| compound | space group | system | method | ion-clamped dielectric constant passed to AMSET |
|---|---|---|---|---|
| ilmenite-type zinc metagermanate | R-3 | temperature: 300, bands: hse06, carriers: electrons, doping: 19 | perturbation theory (r2SCAN) | 4.0 |